First-principles data

At the PBE0-D3(BJ) on r2SCAN+rVV10 geometries level, one H2 molecule in amorphous Y2Si2O7 network (remark: not checked against measurements; a learned potential made the glass) shows a dissolution energy at the most favourable site (referenced to the free gas, negative for binding, 5-cell median) of -0.14 eV.